Crystal; Symmetry; Functional; Remark; Formation energy referenced to the Amm2 phases of Y2OsNiGe4 and Y2OsNiSi4 [meV atom⁻¹]
Y2OsNiSi3Ge; Pm; HSEsol; doubtful: it includes the strain energy of another functional's geometry; -33.06